First-principles data

Task: estimate the PET-OMAD-S (machine-learned potential) result for CuAuSc2Ge2 [P3m1, trigonal].
Answer: lowest optical phonon at the zone centre (negative if imaginary) 96.99 cm⁻¹

Task: estimate the DFT (PBEsol) result for CdSnS2 [C2/m] (-2.4% biaxial strain in the (001) plane).
Answer: lowest optical phonon at the zone centre (negative if imaginary) 59.44 cm⁻¹

Task: estimate the DFT (PBEsol) result for AlIn4AsSb4 [R3m, rhombohedral].
Answer: lowest optical phonon at the zone centre (negative if imaginary) 25.69 cm⁻¹

Task: estimate the DFT (PBEsol) result for Zn4SnSe5 [I4/mmm] (on the lattice of Cd4SnSe5).
Answer: lowest optical phonon at the zone centre (negative if imaginary) -102.8 cm⁻¹

Q: What does rVV10 give for CuSiO3 [Pmma] (+1% biaxial strain in the (001) plane) (remark: not the ground state)?
A: The lowest optical phonon at the zone centre (negative if imaginary) is 46.82 cm⁻¹.

Q: What does DFT (PBEsol) give for AuIrTi4 [P4/mmm, tetragonal]?
A: The lowest optical phonon at the zone centre (negative if imaginary) is 69.52 cm⁻¹, the resistivity from phonons at 300 K (in the basal plane) is 36.10 μΩ cm, the resistivity from phonons at 300 K (along c) is 66.44 μΩ cm, the electron-phonon coupling constant λ is 0.496 and the electrons' mean free path at 300 K is 4.935 nm.

Task: estimate the PET-MAD-S 1.6 (machine-learned potential) result for CuO [P4_2/mmc, tetragonal] (+4.5% biaxial strain in the (100) plane).
Answer: lowest optical phonon at the zone centre (negative if imaginary) 167.2 cm⁻¹

Q: What does optB88-vdW give for PdSrSb [P6_3/mmc, hexagonal]?
A: The lowest optical phonon at the zone centre (negative if imaginary) is 47.51 cm⁻¹.

Task: estimate the r2SCAN meta-GGA result for Ni8V3Nb [Immm, orthorhombic] (-0.5% biaxial strain in the (001) plane).
Answer: lowest optical phonon at the zone centre (negative if imaginary) -64.03 cm⁻¹

Task: estimate the HSE06 hybrid DFT result for SnZnF6 [R-3, rhombohedral].
Answer: lowest optical phonon at the zone centre (negative if imaginary) 80.73 cm⁻¹

Task: estimate the DFT (PBEsol) result for BiSr2Sb2 [Immm, orthorhombic] (on the lattice of Ba2BiSb2).
Answer: lowest optical phonon at the zone centre (negative if imaginary) 53.83 cm⁻¹

Task: estimate the DFT (PBEsol) result for HgCd5Se4Te2 [P3m1, trigonal].
Answer: lowest optical phonon at the zone centre (negative if imaginary) 17.45 cm⁻¹